zinc-blende SiGe (space group F-43m)
functional: PBEsol
structural energy difference relative to the C2/m form: 7.00 meV per atom

MgZnO2 (space group P3m1)
functional: PBE
structural energy difference relative to the C2/m form: -36.99 meV per atom

ordered Mg0.75Zn0.25O (space group Cmmm)
functional: SevenNet-l3i5+D3(BJ) (machine-learned potential)
structural energy difference relative to the C2/m form: 1.94 meV per atom

Te (space group Pmma)
functional: PET-OMat-S (machine-learned potential)
structural energy difference relative to the C2/m form: -0.27 meV per atom

CuAl3 (space group P4/mmm)
functional: WC
remark: doubtful: it includes the strain energy of another functional's geometry
structural energy difference relative to the C2/m form: -48.79 meV per atom

Pb2SSe (space group P4/mmm)
functional: PBE
remark: doubtful: it includes the strain energy of another functional's geometry
structural energy difference relative to the C2/m form: 5.96 meV per atom

anatase TiO2 (space group I41/amd)
functional: PBE
structural energy difference relative to the C2/m form: 5.80 meV per atom

TiO (space group P63/mmc)
functional: PBE
remark: doubtful: it includes the strain energy of another functional's geometry
structural energy difference relative to the C2/m form: 69.36 meV per atom

CoFe (space group R-3m)
functional: EAM (force field)
structural energy difference relative to the C2/m form: 37.89 meV per atom

post-perovskite Ga2O3
functional: PBE
remark: doubtful: it includes the strain energy of another functional's geometry
structural energy difference relative to the C2/m form: 217.1 meV per atom

ZrTiN2 (space group R-3m)
functional: PBEsol
remark: doubtful: it includes the strain energy of another functional's geometry
structural energy difference relative to the C2/m form: -3.16 meV per atom

B2 TiCu (space group Pm-3m)
functional: SevenNet-0 (machine-learned potential)
structural energy difference relative to the C2/m form: -13.61 meV per atom

HfO2 (space group P42/nmc)
functional: PBE
structural energy difference relative to the C2/m form: 9.25 meV per atom

cubic ZrO2 (space group Fm-3m)
functional: PBEsol
structural energy difference relative to the C2/m form: -48.28 meV per atom

ZnSiO3 (space group Ibam)
functional: PBE
remark: doubtful
structural energy difference relative to the C2/m form: -190.9 meV per atom

Ta2O5 (space group C2/m), started as C2
functional: PBEsol
structural energy difference relative to the C2/m form: 0.00 meV per atom

alumotantite (AlTaO4)
functional: PBE
structural energy difference relative to the C2/m form: 20.09 meV per atom

PdNi (space group R-3m)
functional: MACE-MPA-0 (machine-learned potential)
structural energy difference relative to the C2/m form: 35.10 meV per atom

TaTe2 (space group Pa-3)
functional: PET-OMAD-S (machine-learned potential)
remark: doubtful: it includes the strain energy of another functional's geometry
structural energy difference relative to the C2/m form: 445.7 meV per atom

NiFe (space group Pm-3m)
functional: EAM (force field)
structural energy difference relative to the C2/m form: -6.85 meV per atom

Si (space group Ia-3)
functional: r²SCAN
remark: doubtful: it includes the strain energy of another functional's geometry
structural energy difference relative to the C2/m form: 101.2 meV per atom

NbAs2 (space group C2/m), started as C2
functional: BLYP
structural energy difference relative to the C2/m form: 0.00 meV per atom

Al2Cu (space group P4/mmm)
functional: WC
remark: doubtful: it includes the strain energy of another functional's geometry
structural energy difference relative to the C2/m form: 27.67 meV per atom

L12 TiAl3 (space group Pm-3m)
functional: LAK
remark: doubtful: it includes the strain energy of another functional's geometry
structural energy difference relative to the C2/m form: -252.4 meV per atom